Computed values

AlF$_3$ in the amorphous phase, reaction AlH2* + F* → Al vacancy + AlH2F(g) at a top Al atom (originally bonded to 5 F), 1.39 nm² surface cell / ωB97M-V//r2SCAN+rVV10 (remark: not checked against measurements; a state may be metastable; one site of one small amorphous model) / desorption energy of the volatile etch product 3.57 eV
fluorine-terminated m-HfO$_2$($\bar{1}$11) with a F surface density of 18.3 nm⁻², reaction Hf(CO)* + 4 F* → Hf vacancy + HfF4(CO)(g) at a top Hf atom (originally bonded to already come out onto the surface, 6.3 Å from its site, and has 6 F), rebuilt surface, 1.31 nm² simulation cell / RPBE//r2SCAN+rVV10 (remark: not checked against measurements; a state may be metastable; the surface has many rebuilt forms, and lower ones may exist; the surface is metastable, as it has a lower form) / desorption energy of the volatile etch product -0.12 eV
InF$_3$ surface with (01$\bar{1}$2) orientation, reaction In(hfac)* + 2 F* → In vacancy + InF2(hfac)(g) at a top In atom (originally bonded to 6 F), 1.17 nm² surface cell / r2SCAN+rVV10 (remark: not checked against measurements) / desorption energy of the volatile etch product 4.67 eV
SnF4(001), reaction Sn(hfac)3* + F* → Sn vacancy + SnF(hfac)3(g) at a top Sn atom (originally bonded to 6 F), 1.65 nm² cell / RPBE//r2SCAN+rVV10 (remark: not checked against measurements; a state may be metastable; crowded by its periodic images) / desorption energy of the volatile etch product -0.54 eV
Co(0001) with an adatom, reaction Co(Me2amd)2* → Co(Me2amd)2(g) (Me2amd = N,N'-dimethylacetamidinate) at the added Co atom (originally bonded to 3 Co), 1.31 nm² surface cell / rev-vdW-DF2//r2SCAN+rVV10 (remark: not checked against measurements; a state may be metastable; another spin state is close in energy) / desorption energy of the volatile etch product 3.71 eV
CuCl2(001), reaction Cu(acac)* + Cl* → Cu vacancy + CuCl(acac)(g) at a top Cu atom (originally bonded to 4 Cl), 1.67 nm² cell / RPBE//r2SCAN+rVV10 (remark: not checked against measurements; a lower magnetic state may exist; its electronic state is in doubt) / desorption energy of the volatile etch product -0.07 eV
ZrF$_4$ in the amorphous phase, reaction ZrCl2* + 2 F* → Zr vacancy + ZrF2Cl2(g) at a top Zr atom (originally bonded to 6 F), 1.39 nm² surface cell / r2SCAN+rVV10 (remark: not checked against measurements; a state may be metastable; one site of one small amorphous model) / desorption energy of the volatile etch product 2.49 eV
fluorinated monoclinic ZrO2(-111), with 18.0 F per nm², reaction ZrI3* + F* → Zr vacancy + ZrFI3(g) at a top Zr atom (originally bonded to already come out onto the surface, 6.4 Å from its site, and has 6 F), in a rebuilt form of the surface, 1.33 nm² cell / ωB97M-V//r2SCAN+rVV10 (remark: not checked against measurements; the surface has many rebuilt forms, and lower ones may exist; the surface is metastable, as it has a lower form) / desorption energy of the volatile etch product 2.43 eV
HfF4(100), reaction Hf(acac)3* + F* → Hf vacancy + HfF(acac)3(g) at a top Hf atom (originally bonded to 6 F), 1.52 nm² cell / ωB97M-V//r2SCAN+rVV10 (remark: not checked against measurements; a state may be metastable) / desorption energy of the volatile etch product 4.45 eV
amorphous Al$_2$O$_3$ (7.2 F nm⁻²), reaction AlCl3* → Al vacancy + AlCl3(g) at a top Al atom (originally bonded to 2 O and 2 F), 1.11 nm² surface cell / RPBE//r2SCAN+rVV10 (remark: not checked against measurements; a state may be metastable; one patch of a glass that a learned potential made; the surface is metastable, as it has a lower form) / desorption energy of the volatile etch product 0.66 eV
fluorinated bixbyite Y$_2$O$_3$(111), F areal density 3.1 × 10¹⁴ cm⁻², reaction Y(acac)* + 2 F* → Y vacancy + YF2(acac)(g) at a top Y atom (originally bonded to 3 O and 3 F), 1.94 nm² surface cell / r2SCAN+rVV10 (remark: not checked against measurements; a state may be metastable) / desorption energy of the volatile etch product 7.63 eV
HfOF$_2$ in the amorphous phase, reaction Hf(hfac)2* + 2 F* → Hf vacancy + HfF2(hfac)2(g) at a top Hf atom (originally bonded to 6 F), 1.39 nm² surface cell / HSE06-D3(BJ)//r2SCAN+rVV10 (remark: not checked against measurements; a state may be metastable; crowded by its periodic images; one site of one small amorphous model) / desorption energy of the volatile etch product 2.57 eV